| crystal | space group | case | method | result |
|---|---|---|---|---|
| Mo3Ta | Immm, no. 71 | - | r2SCAN | D_calc 12.06 g/cm³; ΔE vs. competing phases 9 meV/atom; cohesive energy per atom 6.32 eV/atom; DOS at the Fermi level 0.42 per eV per atom |
| Pd3Hf2P3 (301) | Pnma, no. 62 | - | r2SCAN | specific surface energy 1.38 J/m^2 |
| HfScSi2 (111) | Amm2, no. 38 | - | r2SCAN | specific surface energy 1.49 J/m^2 |
| Be4Co (110) | I4/m, no. 87 | no spin | r2SCAN | work function φ 3.89 eV |